Simulation summary

## ordered Hf0.5Zr0.5O2 (space group Pc), Hf-site Ta complexed with Zr-site Al, polar orthorhombic phase, Hf and Zr in alternate (001) planes, charge -1, spin 1/2, about C1 symmetry, nucleus: Zr with 7 O at 2.05 to 2.31 Å, 3.43 Å from the atom with the most spin
PBEsol on HSE06 geometries results
remark: not checked against measurements
⁹¹Zr quadrupole coupling constant C_Q: 19.1 MHz

## monoclinic zirconia, Zr-site Ga complexed with Zr-site Ga, charge -1, spin 1/2, about C1 symmetry, nucleus: Zr with 7 O at 2.03 to 2.29 Å, 2.2 Å from the atom with the most spin
PBEsol on HSE06 geometries results
remark: this charge is never the stable one
⁹¹Zr quadrupole coupling constant C_Q: 28.5 MHz
N↑ − N↓ in the atom's Voronoi cell: -0.007 electrons

## ferroelectric orthorhombic hafnium oxide, Hf-site Zr complexed with O-site F, charge 0, spin 1/2, on the O site with 3 Hf at a mean 2.10 Å, about C1 symmetry, nucleus: Zr with 6 O at 2.10 to 2.38 Å and 1 F at 2.21 Å, part of the defect and with the most spin
DD-PBE0 on HSE06 geometries results
remark: not checked against measurements; the electron may be partly the host's own
⁹¹Zr quadrupole coupling constant C_Q: 25.2 MHz

## ZrSiO4 (space group I41/amd), vacancy of O next to a vacancy of Si, charge -1, spin 1/2, about C1 symmetry, nucleus: Zr with 8 O at 2.00 to 2.40 Å, 2.15 Å from the atom with the most spin
DD-PBE0 on HSE06 geometries results
remark: this charge is never the stable one
⁹¹Zr quadrupole coupling constant C_Q: 15.1 MHz
N↑ − N↓ in the atom's Voronoi cell: -0.006 electrons

## aluminum nitride, interstitial H complexed with Al-site Zr, charge +1, spin 1/2, about Cs symmetry, nucleus: Zr with 5 N at 2.04 to 2.90 Å and 1 H at 2.09 Å, part of the defect, 2.09 Å from the atom with the most spin
DD-PBE0 on HSE06 geometries results
remark: this charge is never the stable one; the sign means little, as η is near 1
⁹¹Zr quadrupole coupling constant C_Q: -24.9 MHz